Calculated properties

- SnSb7 (R-3): RPBE cell volume per atom 32 A^3/atom
- PbSiGe₂ (P3m1), -0.8% biaxial strain in the (0001) plane: DFT (PBE) ε_zz (z normal to the (0001) plane) 0.532 %
- SnNb₃C₂Ge₂ (P3m1): DFT (PBE) electronic density of states near the Fermi level (within about 0.2 eV) 0.746 states/eV per atom
- InB₂P₃ (Imm2): MACE-MPA-0 (machine-learned potential) shear modulus (VRH average) 44.72 GPa, polycrystalline Young's modulus (Hill) 116.8 GPa